Computed values

formula	space group	system	method	remark	result
Ba0.65Ca0.35WO4	C2/c	random alloy	r2SCAN meta-GGA	-	mixing enthalpy ΔH_mix 21.6 meV per atom; mixing enthalpy interaction parameter 0.570 eV per shared site; crystallographic density D_x 6.28 g/cc; unit-cell volume increase over the Vegard value 0.3 %
Hf3.75Y1.25Ge4	Pnma, orthorhombic	statistically disordered mixed crystal	r2SCAN meta-GGA	The cell didn't keep the structure that is given, since it was strained by 7%, so its values are those of a distorted form	mixing enthalpy ΔH_mix 47.2 meV per atom; mixing enthalpy interaction parameter 0.453 eV per shared site; net spin moment m_s 0.00 μB/atom; crystallographic density D_x 9.98 g/cc; unit-cell volume increase over the Vegard value 0.2 %
Sr3Al2SnSi	Immm	random alloy	r2SCAN meta-GGA	-	mixing enthalpy ΔH_mix 7.8 meV per atom; mixing enthalpy interaction parameter 0.110 eV per shared site; crystallographic density D_x 3.67 g/cc; unit-cell volume increase over the Vegard value 0.1 %
Sc0.5Sr0.5Ge	Cmcm, orthorhombic	statistically disordered mixed crystal	r2SCAN meta-GGA	-	mixing enthalpy ΔH_mix 146.4 meV per atom; mixing enthalpy interaction parameter 1.171 eV per shared site; crystallographic density D_x 4.87 g/cc; unit-cell volume increase over the Vegard value 0.4 %